Simulation summary

Within r2SCAN+D3(BJ), K2SCl6(001) (space group C2/m) (11.1 Å thin film) is found to have a computed band gap of 2.37 eV. YbCu2 (space group P6_3/mmc) was studied in GGA-PBEsol (remark: doubtful: the average over energy may be far from the value at the Fermi level itself, and can even change the other way), where its density of states within about 0.4 eV of the Fermi level equals 2.861 states/eV per atom. Within MACE-MPA-0 (machine-learned potential), S_Te^0 (site 1 of 2) in Li2In2STe3 (space group C2) (32-atom supercell, referenced to the pure elements) is found to have a defect formation energy of -0.37 eV. HfTa2Nb2(11-20) (space group R-3m) (11.7 Å thin film) was studied in r2SCAN+SOC (remark: doubtful: it includes the strain energy of another functional's geometry), where its surface energy equals 2.25 J/m2.